DFT results

When the product complex of the gas-phase silylation Cu(acac)2 + SiH4 → Cu(SiH3)(acac) + Hacac (doublet; Hacac: acetylacetone (enol), acac: acetylacetonate) is calculated with ωB97X-D3(BJ), the H-O internuclear distance for the bond formed in going from reactants to products is 1.00 angstrom and the H-O Mayer bond order (bond formed by the reaction) is 0.90.
When the gas-phase reaction Hf(MeCp)2(CH3)2 + HOSiH2OSiH2OH → Hf(OSiH2OSiH2OH)(MeCp)(CH3)2 + MeCpH (second reactant: a molecular model of a pair of neighbouring silanols; surface modeled: silica; MeCpH: 1-methylcyclopentadiene) is calculated with ωB97X-D3(BJ), the H-O distance (shorter reacting bond in the second reactant) is 0.96 Å, the H-O Mayer bond order (shorter reacting bond in the second reactant) is 0.94, the H-O distance (longer reacting bond in the second reactant) is 0.97 Å and the H-O Mayer bond order (longer reacting bond in the second reactant) is 0.93.
We ran ωB97X-D3(BJ) on the transition state of the gas-phase reaction RuO4 + Si(OOH)(OSiH3)3 → RuO3(OOSi(OSiH3)3)(OH) (singlet path; second reactant: a molecular model of a hydroperoxide; surface modeled: silica) and found that its length of the breaking H–O bond is 1.35 angstrom, its Mayer bond order for the H-O bond being cleaved is 0.30, its length of the developing ruthenium–oxygen bond is 2.27 angstrom, its Mayer bond order of the forming Ru-O bond is 0.47, its length of the developing hydrogen–oxygen bond is 1.11 angstrom and its Mayer bond order of the forming H-O bond is 0.65.
We ran ωB97X-D3(BJ) on the gas-phase reaction CH3C(O)OH + Si(OH)(OSiH3)3 → H2O + Si(OSiH3)3(OC(O)(CH3)) (second reactant: a molecular model of a lone silanol; surface modeled: silica) and found that its length of the reacting H–O bond in the first reactant is 0.97 angstrom, its Mayer bond order in reactant 1 of the H–O bond involved in the reaction is 0.95, its length of the reacting Si–O bond in the second reactant is 1.63 angstrom, its Mayer bond index for the Si-O bond that reacts in the second reactant is 1.34 and its q$_{Hirshfeld}$(Si) at the reaction site in reactant 2 is 0.61 e.
When the reactant complex of the gas-phase reaction CoCp(CO) + SiF(OH)(OSiH3)2 → CoH(OSiF(OSiH3)2)Cp(CO) (triplet; second reactant: a molecular model of a silanol beside a fluoride; surface modeled: silica) is calculated with ωB97X-D3(BJ), the scissile H–O bond distance is 0.96 angstrom, the H–O Mayer BO (bond cleaved in the reaction) is 0.92, the Co-H internuclear distance for the bond formed in going from reactants to products is 2.78 angstrom, the Co-H Mayer bond order (bond formed by the reaction) is 0.00, the Co-O internuclear distance for the bond formed in going from reactants to products is 2.42 angstrom and the Co-O Mayer bond order (bond formed by the reaction) is 0.12.
When the transition state of the gas-phase protolysis Ir(acac)(CO)2 + HN(CH3)2 → Ir(N(CH3)2)(CO)2 + Hacac (singlet path; Hacac: acetylacetone (enol), acac: acetylacetonate) is calculated with ωB97X-D3(BJ), the length of the developing hydrogen–oxygen bond is 0.99 angstrom and the Mayer bond order of the forming H-O bond is 0.81.
When the transition state of the gas-phase addition RuO4 + H2O → RuO3(OH)2 (singlet path) is calculated with ωB97X-D3(BJ), the length of the breaking H–O bond is 1.33 angstrom, the Mayer bond order for the H-O bond being cleaved is 0.34, the length of the developing ruthenium–oxygen bond is 2.16 angstrom, the Mayer bond order of the forming Ru-O bond is 0.64, the length of the developing hydrogen–oxygen bond is 1.12 angstrom and the Mayer bond order of the forming H-O bond is 0.61.
When the transition state of the gas-phase silylation Ir(acac)(CO)2 + SiHCl3 → Ir(SiCl3)(CO)2 + Hacac (singlet path, step 1 of 2; Hacac: acetylacetone (enol), acac: acetylacetonate) is calculated with ωB97X-D3(BJ), the H-O internuclear distance for the bond formed in going from reactants to products is 2.45 angstrom and the H-O Mayer bond order (bond formed by the reaction) is 0.00.
When the gas-phase reaction Ru(C2H5)Cp(CO) + C6H5OH → RuH(OC6H5)(C2H5)Cp(CO) (second reactant: a molecular model of a phenolic hydroxyl; surface modeled: an oxidised carbon mask, or a resist) is calculated with ωB97X-D3(BJ) (remark: a species has a lower, rearranged form), the r(H···O) in the product (cleaved bond) is 2.28 angstrom, the BO_Mayer(H–O) of the broken bond in the product is 0.02, the r(Ru–H) for the bond formed in the product is 1.58 angstrom, the Mayer bond index for the Ru-H bond formed in the product is 0.78, the r(Ru–O) for the bond formed in the product is 2.03 angstrom and the Mayer bond index for the Ru-O bond formed in the product is 0.58.
We ran ωB97X-D3(BJ) on the transition state of the gas-phase addition MoO2Cl2 + H2O → MoO(OH)2Cl2 (singlet path) and found that its length of the breaking H–O bond is 1.26 angstrom, its Mayer bond order for the H-O bond being cleaved is 0.39, its length of the developing molybdenum–oxygen bond is 2.09 angstrom, its Mayer bond order of the forming Mo-O bond is 0.66, its length of the developing hydrogen–oxygen bond is 1.18 angstrom and its Mayer bond order of the forming H-O bond is 0.51.
We ran ωB97X-D3(BJ) on the transition state of the gas-phase reaction Ru(chd)(CO)2 + Si(OH)(CH3)(OSiH3)2 → RuH(OSi(CH3)(OSiH3)2)(chd)(CO)2 (singlet path; second reactant: a molecular model of a silanol beside a methyl; surface modeled: a low-k organosilicate; chd: 1,3-cyclohexadiene) and found that its length of the breaking H–O bond is 1.48 angstrom, its Mayer bond order for the H-O bond being cleaved is 0.20, its length of the developing ruthenium–hydrogen bond is 1.60 angstrom, its Mayer bond order of the forming Ru-H bond is 0.61, its length of the developing ruthenium–oxygen bond is 2.17 angstrom and its Mayer bond order of the forming Ru-O bond is 0.42.
We ran ωB97X-D3(BJ) on the transition state for Si(OCH$_{3}$)$_{3}$(CH$_{2}$CH$_{2}$CH$_{3}$) + Si(OH)(NH$_{2}$)$_{3}$ → Si(NH$_{2}$)$_{3}$(OSi(OCH$_{3}$)$_{2}$(CH$_{2}$CH$_{2}$CH$_{3}$)) + CH$_{3}$OH in the gas phase (singlet path; second reactant: a molecular model of a silanol on nitride; surface modeled: silicon nitride) and found that its length of the developing hydrogen–oxygen bond is 1.14 angstrom and its Mayer bond order of the forming H-O bond is 0.56.
When the gas-phase reaction Ru(cymene) + Si(OH)4 → RuH(OSi(OH)3)(cymene) (second reactant: a molecular model of a silanol, in a model with no Si-H; surface modeled: silica; cymene: p-cymene) is calculated with ωB97X-D3(BJ), the r(H···O) in the product (cleaved bond) is 2.46 angstrom, the BO_Mayer(H–O) of the broken bond in the product is 0.00, the r(Ru–H) for the bond formed in the product is 1.60 angstrom, the Mayer bond index for the Ru-H bond formed in the product is 0.93, the r(Ru–O) for the bond formed in the product is 1.97 angstrom and the Mayer bond index for the Ru-O bond formed in the product is 0.59.
When the bimolecular gas-phase addition step CH$_{3}$OH + WOF$_{4}$ → W(CH$_{3}$O)(OH)F$_{4}$ is calculated with ωB97X-D3(BJ), the r(H···O) in the product (cleaved bond) is 3.46 angstrom, the BO_Mayer(H–O) of the broken bond in the product is 0.00, the r(W–O) for the bond formed in the product is 1.81 angstrom, the Mayer bond index for the W-O bond formed in the product is 1.31, the r(H–O) for the bond formed in the product is 0.97 angstrom and the Mayer bond index for the H-O bond formed in the product is 0.93.
When the transition state of the gas-phase reaction Hf(CH3O)(MeCp)2(CH3) + cyclo[NHSiH2NHSiH2] → Hf(cyclo[NSiH2NHSiH2])(MeCp)2(CH3) + CH3OH (singlet path; second reactant: a molecular model of a silazane ring of two Si; surface modeled: silicon nitride) is calculated with ωB97X-D3(BJ), the length of the developing hydrogen–oxygen bond is 1.20 angstrom and the Mayer bond order of the forming H-O bond is 0.46.
We ran ωB97X-D3(BJ) on the gas-phase reaction H2O + SiCl(OSiH3)3 → HCl + Si(OH)(OSiH3)3 (second reactant: a molecular model of a chloride; surface modeled: silica) and found that its length of the reacting H–O bond in the first reactant is 0.96 angstrom, its Mayer bond order in reactant 1 of the H–O bond involved in the reaction is 1.00, its length of the reacting Si–Cl bond in the second reactant is 2.06 angstrom, its Mayer bond index for the Si-Cl bond that reacts in the second reactant is 1.12 and its q$_{Hirshfeld}$(Si) at the reaction site in reactant 2 is 0.57 e.
When the reactant complex of the gas-phase reaction Ru(chd)(CO)2 + Si(OOH)(OSiH3)3 → RuH(OOSi(OSiH3)3)(chd)(CO)2 (singlet; second reactant: a molecular model of a hydroperoxide; surface modeled: silica; chd: 1,3-cyclohexadiene) is calculated with ωB97X-D3(BJ), the scissile H–O bond distance is 0.97 angstrom, the H–O Mayer BO (bond cleaved in the reaction) is 0.96, the Ru-H internuclear distance for the bond formed in going from reactants to products is 4.71 angstrom, the Ru-H Mayer bond order (bond formed by the reaction) is 0.00, the Ru-O internuclear distance for the bond formed in going from reactants to products is 4.43 angstrom and the Ru-O Mayer bond order (bond formed by the reaction) is 0.00.
We ran ωB97X-D3(BJ) on the reactant complex for the gas-phase reaction of Si(OCH$_{3}$)$_{3}$(CH$_{2}$CH$_{2}$CH$_{3}$) with B(OH)(OSiH$_{3}$)$_{2}$ to give Si(OCH$_{3}$)$_{2}$(CH$_{2}$CH$_{2}$CH$_{3}$)(OB(OSiH$_{3}$)$_{2}$) and CH$_{3}$OH (singlet; second reactant: a molecular model of boron's hydroxyl; surface modeled: silica) and found that its H-O internuclear distance for the bond formed in going from reactants to products is 1.82 angstrom and its H-O Mayer bond order (bond formed by the reaction) is 0.05.
We ran ωB97X-D3(BJ) on the reactant complex of the gas-phase reaction Al(CH3CH(CH3)O)(CH3)2 + SiH3NHSiH3 → Al(N(SiH3)2)(CH3)2 + CH3CH(CH3)OH (singlet; second reactant: a molecular model of an imide bridge; surface modeled: silicon nitride) and found that its H-O internuclear distance for the bond formed in going from reactants to products is 2.57 angstrom and its H-O Mayer bond order (bond formed by the reaction) is 0.00.
We ran ωB97X-D3(BJ) on the reactant complex of the gas-phase reaction Si(CH3)3(OCH3) + Si(NH2)(OSiH3)3 → Si(CH3)3(NHSi(OSiH3)3) + CH3OH (singlet; second reactant: a molecular model of an amino group on oxide; surface modeled: silicon oxynitride) and found that its H-O internuclear distance for the bond formed in going from reactants to products is 2.05 angstrom and its H-O Mayer bond order (bond formed by the reaction) is 0.04.
We ran ωB97X-D3(BJ) on the transition state for CH$_{3}$CH$_{2}$OH + cyclo[NHSiH$_{2}$NHSiH$_{2}$] → CH$_{3}$CH$_{2}$OSiH$_{2}$NHSiH$_{2}$NH$_{2}$ in the gas phase (singlet path; second reactant: a molecular model of a silazane ring of two Si; surface modeled: silicon nitride) and found that its length of the breaking H–O bond is 1.07 angstrom, its Mayer bond order for the H-O bond being cleaved is 0.69, its length of the breaking Si–N bond is 1.97 angstrom, its Mayer bond order for the Si-N bond being cleaved is 0.71, its length of the developing hydrogen–nitrogen bond is 1.53 angstrom and its Mayer bond order of the forming H-N bond is 0.25.
When the transition state of the gas-phase reaction Ru(tmm)(CO)2 + Si(OH)(CH3)(OSiH3)2 → RuH(OSi(CH3)(OSiH3)2)(tmm)(CO)2 (singlet path; second reactant: a molecular model of a silanol beside a methyl; surface modeled: a low-k organosilicate; tmm: trimethylenemethane) is calculated with ωB97X-D3(BJ), the length of the breaking H–O bond is 1.58 angstrom, the Mayer bond order for the H-O bond being cleaved is 0.16, the length of the developing ruthenium–hydrogen bond is 1.59 angstrom, the Mayer bond order of the forming Ru-H bond is 0.59, the length of the developing ruthenium–oxygen bond is 2.14 angstrom and the Mayer bond order of the forming Ru-O bond is 0.47.
When the transition state of the gas-phase reaction Mo(CO)5 + Si(OH)2(OSiH3)2 → MoH(OSi(OH)(OSiH3)2)(CO)5 (singlet path; second reactant: a molecular model of a geminal silanol; surface modeled: silica) is calculated with ωB97X-D3(BJ), the length of the breaking H–O bond is 1.50 angstrom, the Mayer bond order for the H-O bond being cleaved is 0.19, the length of the developing molybdenum–hydrogen bond is 1.72 angstrom, the Mayer bond order of the forming Mo-H bond is 0.49, the length of the developing molybdenum–oxygen bond is 2.21 angstrom and the Mayer bond order of the forming Mo-O bond is 0.39.
We ran ωB97X-D3(BJ) on the encounter complex in the gas-phase formation of Mo(OSiH$_{3}$)(OH)F$_{4}$ from MoOF$_{4}$ and SiH$_{3}$OH (singlet; second reactant: a molecular model of a lone silanol, in its smallest model; surface modeled: silica) and found that its scissile H–O bond distance is 0.96 angstrom, its H–O Mayer BO (bond cleaved in the reaction) is 0.93, its Mo-O internuclear distance for the bond formed in going from reactants to products is 2.36 angstrom, its Mo-O Mayer bond order (bond formed by the reaction) is 0.24, its H-O internuclear distance for the bond formed in going from reactants to products is 4.50 angstrom and its H-O Mayer bond order (bond formed by the reaction) is 0.00.
When the transition state of the gas-phase reaction Hf(CH3O)(MeCp)2(CH3) + HOSiH2OSiH2OH → Hf(OSiH2OSiH2OH)(MeCp)2(CH3) + CH3OH (singlet path; second reactant: a molecular model of a pair of neighbouring silanols; surface modeled: silica) is calculated with ωB97X-D3(BJ), the length of the developing hydrogen–oxygen bond is 1.23 angstrom and the Mayer bond order of the forming H-O bond is 0.41.
When the reactant complex of the gas-phase protolysis Ir(acac)(cod) + HCl → Ir(cod)Cl + Hacac (singlet; Hacac: acetylacetone (enol), acac: acetylacetonate, cod: 1,5-cyclooctadiene) is calculated with ωB97X-D3(BJ), the H-O internuclear distance for the bond formed in going from reactants to products is 2.70 angstrom and the H-O Mayer bond order (bond formed by the reaction) is 0.00.
When the product complex of the gas-phase silylation MoO2(acac)2 + SiH4 → MoO2(SiH3)(acac) + Hacac (singlet; Hacac: acetylacetone (enol), acac: acetylacetonate) is calculated with ωB97X-D3(BJ), the H-O internuclear distance for the bond formed in going from reactants to products is 1.00 angstrom and the H-O Mayer bond order (bond formed by the reaction) is 0.87.
We ran ωB97X-V on the transition state of the gas-phase reaction MoOF4 + HOSiH2OSiH2OH → Mo(OSiH2OSiH2OH)(OH)F4 (singlet path; second reactant: a molecular model of a pair of neighbouring silanols; surface modeled: silica) and found that its length of the breaking H–O bond is 1.31 angstrom, its Mayer bond order for the H-O bond being cleaved is 0.31, its length of the developing molybdenum–oxygen bond is 2.04 angstrom, its Mayer bond order of the forming Mo-O bond is 0.69, its length of the developing hydrogen–oxygen bond is 1.14 angstrom and its Mayer bond order of the forming H-O bond is 0.57.
We ran ωB97X-D3(BJ) on the transition state for Si(OCH$_{3}$)$_{3}$(CH$_{2}$CH$_{2}$CH$_{3}$) + Si(NH$_{2}$)$_{4}$ → Si(NH$_{2}$)$_{3}$(NHSi(OCH$_{3}$)$_{2}$(CH$_{2}$CH$_{2}$CH$_{3}$)) + CH$_{3}$OH in the gas phase (singlet path; second reactant: a molecular model of an amino group; surface modeled: silicon nitride) and found that its length of the developing hydrogen–oxygen bond is 1.24 angstrom and its Mayer bond order of the forming H-O bond is 0.42.
When the transition state of the gas-phase reaction Ru(cymene) + Si(OH)(NH2)3 → RuH(OSi(NH2)3)(cymene) (triplet path; second reactant: a molecular model of a silanol on nitride; surface modeled: silicon nitride; cymene: p-cymene) is calculated with ωB97X-D3(BJ) (remark: another of the model's groups binds in the highest saddle, which may lie too low), the length of the breaking H–O bond is 1.65 angstrom, the Mayer bond order for the H-O bond being cleaved is 0.15, the length of the developing ruthenium–hydrogen bond is 1.62 angstrom, the Mayer bond order of the forming Ru-H bond is 0.75, the length of the developing ruthenium–oxygen bond is 2.63 angstrom and the Mayer bond order of the forming Ru-O bond is 0.25.
We ran ωB97X-D3(BJ) on the product complex of the gas-phase reaction Si(OCH3)3(CH2CH2CH3) + Si(NH2)4 → Si(NH2)3(NHSi(OCH3)2(CH2CH2CH3)) + CH3OH (singlet; second reactant: a molecular model of an amino group; surface modeled: silicon nitride) and found that its H-O internuclear distance for the bond formed in going from reactants to products is 0.98 angstrom and its H-O Mayer bond order (bond formed by the reaction) is 0.94.
When the transition state of the gas-phase protolysis Ir(acac)(CO)2 + HI → IrI(CO)2 + Hacac (singlet path; Hacac: acetylacetone (enol), acac: acetylacetonate) is calculated with ωB97X-D3(BJ), the length of the developing hydrogen–oxygen bond is 1.09 angstrom and the Mayer bond order of the forming H-O bond is 0.59.